Calculated properties

CH₃C adsorbed on Si-terminated tetragonal MoSi₂(112), A = 1.24 nm² by rev-vdW-DF2 (remark: not checked against measurements; lies above a mixture of thinner and denser layers in rev-vdW-DF2) → mean energy of formation per adsorbate from CH₄(g) and H₂(g) at 4.0 per nm² 1.56 eV